DFT results

Crystal	System	Functional	Shortest Ni–Mo interatomic distance involving the solute [Å]	q_Bader of the Ni solute [e]	Atomic volume of the Ni solute (Voronoi) [Å3]
bcc Mo bicrystal with Ni at its Σ3 (110) twist boundary	site of lowest segregation energy, one solute atom per 0.84 nm²	DFT (r2SCAN)	2.65	-0.51	15.4